Calculated properties

According to N12, ordered PdIn0.5Al0.5 in P4/mmm (remark: without LO-TO splitting) has a top optical phonon of 266 cm-1. According to CHGNet 0.3.0 (machine-learned potential), ordered Sn0.25Si0.75 in Imm2 (-0.8% uniaxial strain along [001]) (remark: without LO-TO splitting) has a top optical phonon of 352 cm-1.